crystal; space group; case; theory; remark; result
NbWS2Te2; P3m1; -; PBE+D3(BJ); -; N(E) within ~0.2 eV of E_F 0.641 states/eV per atom
W6C5; C2/m; -; GGA-PBE; -; mean bond length between the W site and its 5 nearest neighbours 2.199 angstrom
Bi2InSbTe6; -; two-dimensional crystal; GGA-PBE; doubtful; m_h* (harmonic average over directions) 0.369 m₀
ordered Cd0.5Zn0.5Se; P3m1; +1.5% uniaxial strain parallel to [0001]; PBEsol+D3(BJ)+SOC; -; m_h* (harmonic average over directions) 0.148 m₀